Computed values

compound & case & method & remark & log10 of the site-normalised net rate (s⁻¹) at 150 °C, parallel reactions not considered & log10 of the site-normalised net rate (s⁻¹) at 250 °C, parallel reactions not considered & log10 of the site-normalised net rate (s⁻¹) at 350 °C, parallel reactions not considered \\
\hline
a-SiO2 (4.1 OH/nm²) & reaction [C4H9O3P]H* + Ru(EtCp)2 → [C4H9O3P]Ru(EtCp)* + EtCpH (Ru(EtCp)2 = bis(ethylcyclopentadienyl)ruthenium) at a full inhibitor layer of butylphosphonic acid (bound by BuPO3H2 + OH* → PC4H10O3* + H2O; 3.4 per nm²), 1.45 nm² cell, gas at 10 Pa & transition-state theory on rev-vdW-DF2//r2SCAN+rVV10 & not checked against measurements; an upper limit; assumes that the by-product leaves freely; from a constrained structure, not a true saddle; one patch of a glass that a learned potential made; the final products' energy is unknown; the slab has a lower form; with estimated vibrations & -31.7 & -26.3 & -22.6 \\